Computed values

restructured clean m-HfO2(001) after adsorption of 8.5 HCl molecules per nm², 1.05 nm² slab cell | HSE06//r2SCAN+rVV10 (remark: a rebuilt layer, which a real surface needn't reach) | vacuum level shift relative to the unmodified surface, referenced to the electrostatic potential deep in the slab: 1.09 eV
hydroxylated anatase TiO2(001) with a terminal OH coverage of 4.7 per nm², in which 4.7 OH per nm² have been replaced by Cl, 1.28 nm² slab cell | RPBE//r2SCAN+rVV10 | vacuum level shift relative to the unmodified surface, referenced to the electrostatic potential deep in the slab: 0.80 eV